{"compound": "cubic RuCa2H6", "space_group": "Fm-3m", "method": "r²SCAN", "formation energy [eV/atom]": -0.71}